Computed values

alumina in Pm, no. 6, tin-for-aluminum substitution (site 6 of 6), 1/12 substitution by r2SCAN+rVV10 → total magnetization of the cell 1 Bohr magnetons, maximum spin magnetic moment on a single atom 0.190 Bohr magnetons
Pd9NiSn2 in P4/mmm, Pb substituting for Sn, 1 in 4 by rev-vdW-DF2 (remark: doubtful: the cells may be in different spin or electronic states, so their differences needn't come from the stated change) → total magnetization of the cell 0.384 Bohr magnetons
RbNiInCl6 in P312, no. 149, neutral chlorine self-interstitial, 27 atoms/cell by r2SCAN+rVV10 → total magnetization of the cell 7 Bohr magnetons, maximum spin magnetic moment on a single atom 1.629 Bohr magnetons
hafnium germanate in C2/c, no. 15, rhodium-for-germanium substitution, 1/4 substitution by r2SCAN+rVV10 → total magnetization of the cell 1 Bohr magnetons, maximum spin magnetic moment on a single atom 0.676 Bohr magnetons
K2YSbS4 in P2/m, no. 10, neutral copper at an interstitial site, 32 atoms/cell by TASK → total magnetization of the cell 1 Bohr magnetons, maximum spin magnetic moment on a single atom 0.250 Bohr magnetons
K4Ta3NbO12 in Im-3m, no. 229, neutral vacancy on the oxygen sublattice (next to 1 Nb and 1 Ta), 40 atoms/cell by r2SCAN+rVV10 (remark: doubtful: the moment doesn't fit the electron count, so bands are partly filled on this k-mesh) → total magnetization of the cell 1.314 Bohr magnetons, maximum spin magnetic moment on a single atom 0.155 Bohr magnetons
Cd3HgS2Te2 in R3m, no. 160, phosphorus-for-tellurium substitution (next to 1 Cd and 3 Hg), 1/8 substitution by r2SCAN+D3(BJ) (remark: doubtful: the moment doesn't fit the electron count, so bands are partly filled on this k-mesh) → total magnetization of the cell 0.556 Bohr magnetons, maximum spin magnetic moment on a single atom 0.062 Bohr magnetons
Rb2ScInCl6 in R-3, neutral Cl vacancy, 30-atom cell by TASK → total magnetization of the cell 1 Bohr magnetons, maximum spin magnetic moment on a single atom 0.318 Bohr magnetons
Co-åkermanite (Ca2CoSi2O7), sodium-for-calcium substitution, 1/8 substitution by r2SCAN meta-GGA → total magnetization of the cell 13 Bohr magnetons, maximum spin magnetic moment on a single atom 2.663 Bohr magnetons
trirutile MgBi2O6, lead-for-bismuth substitution, dopant: Pb, 25% by GGA-PBEsol (remark: doubtful: the moment doesn't fit the electron count, so bands are partly filled on this k-mesh) → total magnetization of the cell 0.526 Bohr magnetons, maximum spin magnetic moment on a single atom 0.060 Bohr magnetons
sulphotsumoite (Bi3Te2S), tungsten-for-bismuth substitution (next to 3 S), dopant: W, 16.7% by r2SCAN+rVV10 → total magnetization of the cell 3 Bohr magnetons, maximum spin magnetic moment on a single atom 2.185 Bohr magnetons
Na2AgTlCl6 in R3, no. 146, lead-for-thallium substitution, 1/4 substitution by MVS (remark: doubtful) → total magnetization of the cell 0.113 Bohr magnetons, maximum spin magnetic moment on a single atom 0.002 Bohr magnetons
HgZn7S4Te4 in P3m1, no. 156, arsenic-for-tellurium substitution (site 4 of 4), 1/12 substitution by r2SCAN meta-GGA (remark: doubtful) → total magnetization of the cell 0.252 Bohr magnetons, maximum spin magnetic moment on a single atom 0.052 Bohr magnetons
L12 CrPt3, indium-for-chromium substitution, 1/8 substitution by GGA-PBEsol (remark: doubtful) → total magnetization of the cell 18.18 Bohr magnetons
rutile tin dioxide in P42/mnm, no. 136, phosphorus-for-oxygen substitution, dopant: P, 3.12% by r2SCAN meta-GGA → total magnetization of the cell 1 Bohr magnetons, maximum spin magnetic moment on a single atom 0.532 Bohr magnetons
RbCaVCl6 in P312, no. 149, neutral calcium self-interstitial, 27 atoms/cell by LDA+U → total magnetization of the cell 8 Bohr magnetons, maximum spin magnetic moment on a single atom 2.446 Bohr magnetons
La6OsI10 in P-1, no. 2, neutral osmium self-interstitial, 34 atoms/cell by GGA-PBEsol → total magnetization of the cell 0.085 Bohr magnetons, maximum spin magnetic moment on a single atom 0.053 Bohr magnetons
ZnTa2O6 in P42/mnm, Re substituting for Ta, 1 in 8 by OFR2 → total magnetization of the cell 1.999 Bohr magnetons, maximum spin magnetic moment on a single atom 1.496 Bohr magnetons
Bi2Si3O9 in P63/m, no. 176, chromium-for-bismuth substitution, 1/4 substitution by GGA-PBEsol → total magnetization of the cell 3 Bohr magnetons, maximum spin magnetic moment on a single atom 2.409 Bohr magnetons
L12 NbRu3 in Pm-3m, Mn substituting for Nb, 1 in 8 by AM05 (remark: doubtful) → total magnetization of the cell 1.003 Bohr magnetons
Ga2Al3BN6 in R3, no. 146, iron-for-gallium substitution (site 2 of 2), 1/8 substitution by GGA-PBEsol → total magnetization of the cell 5 Bohr magnetons, maximum spin magnetic moment on a single atom 3.478 Bohr magnetons
La2Zr2O7 in Fd-3m, Br substituting for O (next to 4 La), 1 in 28 by AM05 → total magnetization of the cell 1 Bohr magnetons, maximum spin magnetic moment on a single atom 0.209 Bohr magnetons
HfSnO4 in I-4m2, no. 119, neutral vacancy on the tin sublattice, 30 atoms/cell by SCAN → total magnetization of the cell 4 Bohr magnetons, maximum spin magnetic moment on a single atom 0.648 Bohr magnetons
potassium hexafluoropalladate(IV) in P-3m1, no. 164, neutral vacancy on the fluorine sublattice, 27 atoms/cell by r2SCAN meta-GGA → total magnetization of the cell 1 Bohr magnetons, maximum spin magnetic moment on a single atom 0.563 Bohr magnetons
InAl3PAs3 in R3m, no. 160, titanium-for-indium substitution, 1/4 substitution by vdW-DF-cx → total magnetization of the cell 1 Bohr magnetons, maximum spin magnetic moment on a single atom 0.761 Bohr magnetons
CsScMnBr6 in P312, no. 149, chlorine-for-bromine substitution, dopant: Cl, 16.7% by DFT-LDA → total magnetization of the cell 5 Bohr magnetons, maximum spin magnetic moment on a single atom 4.771 Bohr magnetons
Zn4SSe2Te in Amm2, neutral Te-on-Zn antisite (next to 2 S and 2 Se), 32-atom cell by DFT-LDA (remark: doubtful: the moment doesn't fit the electron count, so bands are partly filled on this k-mesh) → total magnetization of the cell 0.656 Bohr magnetons, maximum spin magnetic moment on a single atom 0.188 Bohr magnetons
orthorhombic copper zinc silicon selenide, niobium-for-silicon substitution, 1/4 substitution by GGA-PBEsol → total magnetization of the cell 1 Bohr magnetons, maximum spin magnetic moment on a single atom 0.617 Bohr magnetons
2H beta-CuCNS, bismuth-for-sulfur substitution, 1/8 substitution by DFT-LDA (remark: doubtful) → total magnetization of the cell 0.171 Bohr magnetons, maximum spin magnetic moment on a single atom 0.076 Bohr magnetons
triclinic CaSi2O5, antimony-for-silicon substitution (site 5 of 5), 1/8 substitution by DFT-LDA → total magnetization of the cell 1 Bohr magnetons, maximum spin magnetic moment on a single atom 0.208 Bohr magnetons
RbNaO in P4/nmm, no. 129, neutral vacancy on the rubidium sublattice, 24 atoms/cell by DFT-LDA → total magnetization of the cell 1 Bohr magnetons, maximum spin magnetic moment on a single atom 0.151 Bohr magnetons
manganese selenide in R-3m, no. 166, arsenic-for-selenium substitution (site 1 of 2), 1/12 substitution by HSE06 hybrid DFT (remark: not the ground state) → total magnetization of the cell 58.33 Bohr magnetons, maximum spin magnetic moment on a single atom 4.543 Bohr magnetons